{"compound": "GaAlBAs3", "space_group": "P3m1", "system": "at 10 GPa", "method": "DFT-r2SCAN", "a [Å]": 3.674, "length of lattice vector c [Å]": 9.235, "calculated density [g/cm3]": 5.112, "average nearest-neighbour interatomic distance [Å]": 2.206, "shortest Al nearest-neighbour distance [Å]": 2.320, "longest Al–X distance (X = first-shell neighbor) [Å]": 2.355}